According to HSE06, BaCrS2 (P4/nmm) has a calculated direct gap Eg^dir of 1.10 eV.

According to PBEsol, ScTcB2 (Pnma) has an average linear CTE at 300 K from full quasi-harmonic PBEsol calculations of 6.0 10⁻⁶/K and a fraction of the positive thermal expansion canceled by negative-Grüneisen modes at 300 K (PBEsol) of 0.0 %.

According to HSE06, KMoO3F (P2_1/m) has a high-frequency dielectric constant of 2.80, a lowest Γ-point optical vibrational wavenumber of 63 cm-1 and a wavenumber of the highest vibrational mode at the Brillouin zone center with TO–LO splitting of 1031 cm-1.

At the r2SCAN+rVV10 level, Sc2Ir6C (Fm-3m) shows a ρ_calc of 16.52 g cm⁻³, an energy relative to competing phases of -83 meV atom⁻¹, an atomisation energy per atom of 7.47 eV/atom and a N(EF) of 0.32 per eV per atom.

According to r2SCAN, NaCl3 (Pnma) has a TD-DFT optical penetration depth δp at λ = 30.4 nm of 116.1 nm, a TD-DFT optical penetration depth δp at λ = 58.4 nm of 11.3 nm, a TD-DFT reflectivity R at λ = 30.4 nm of 0.23 %, a TD-DFT reflectivity R at λ = 58.4 nm of 7.9 % and an optical penetration depth at 30.4 nm divided by that at 58.4 nm of 10.3.

At the r2SCAN level, PbPtCl6 (R-3m) shows a peak thermoelectric power factor (PF) for electrons along the most favorable axis at 600 K with a constant relaxation time of 10 fs of 65.5 μW/(cm K²), a p-type PF_max (best axis, 600 K, τ = 10 fs) of 73.4 μW/(cm K²), an inertial (conductivity) effective mass at 10²¹ electrons/cm³ and 600 K of 0.65 m_e, a m*_cond (p = 10²¹ cm⁻³, T = 600 K) of 3.75 m_e, an electron complexity factor at 600 K and n = 10²¹ cm⁻³ of 5.0 and a hole complexity factor at 600 K and p = 10²¹ cm⁻³ of 1.2.

At the r2SCAN+rVV10 level, Ge4HBr3·2H2O (P1) shows a DOS effective mass of electrons mde of 0.39 m_e, an electron effective mass in the lightest direction of 0.06 m_e, an energy of the next band above the CBM at the same k-point, relative to the CBM of 0.87 eV, a DOS effective mass md* for holes of 0.87 m_e, a mh* along the lightest direction of 0.14 m_e and a highest hole effective mass in any crystal direction of 14.23 m_e.

According to HSE06, AgNO3·H2O (C2) has a calculated bandgap energy of 3.63 eV.

At the G0W0 with the Wannier-Mott model (from r2SCAN) level, LiLuZnN2 (P3m1) shows a lowest G₀W₀-BSE excitation energy at Q = 0 of 2.84 eV.

At the r2SCAN level, LiTa3N4 (Pnnm) shows an average volume per atom of 10.1 A^3/atom.

At the r2SCAN level, BaSbAsO6 (P312) shows an E_f of -1.97 eV/atom.

At the linear response in PBEsol level, ZrBeGe (P6_3/mmc) shows a λe-ph of 0.09.

According to r2SCAN, K2NiF4-type Ca2GeO4 (I4/mmm) has an electron band mass of 0.46 m_e.

At the r2SCAN level, CsBrClF (Cm) shows a ρ_calc of 3.71 g cm⁻³, an energy relative to competing phases of 22 meV atom⁻¹ and an atomisation energy per atom of 2.61 eV/atom.

According to HSE06, Sr3O2(CN2) (P-3m1) has a calculated direct gap Eg^dir of 4.76 eV.

At the r2SCAN, from the optical spectrum level, PbAcTe (I4/mmm) shows a ħω_p (Drude) of 4.51 eV.

At the r2SCAN level, PbSi2O6 (C2) shows an energy separation to the next band at the valence band maximum of 0.32 eV, a minimum splitting between the top two valence bands near the VBM of 0.13 eV, a magnitude of the exchange splitting of the conduction band edge of 0.00 eV and an absolute VBM offset between spin channels of 0.00 eV.

According to r2SCAN+rVV10, KLaGeS4 (P2_1) has an average volume per atom of 26.2 A^3/atom.

According to a relaxation time of 10 fs in r2SCAN with spin-orbit coupling, NaGeAs (R3m) (temperature: 900, doping: 20) has a maximum n-type power factor at 900 K (τ = 10 fs) of 73.6 μW/(cm K²) and a p-type PF_max (900 K, τ = 10 fs) of 45.9 μW/(cm K²).

According to PBEsol, MgGa2 (Imma) has a magnetic moment of 0.00 μB/atom.

According to r2SCAN+rVV10, BiInSe2 (R-3m) has a magnetic moment of 0.00 μB/atom.

According to PBE, Zr3Os (Fm-3m) has an average volume per atom of 19.5 A^3/atom.

At the r2SCAN+rVV10 level, HgIn2Sn2 (P21/m) shows a ρ_calc of 8.43 g cm⁻³, an energy relative to competing phases of 62 meV atom⁻¹, an atomisation energy per atom of 2.54 eV/atom and a N(EF) of 0.44 per eV per atom.

At the r2SCAN level, monoclinic InGaO3 shows a high-frequency dielectric constant ε∞ (r2SCAN) of 3.87.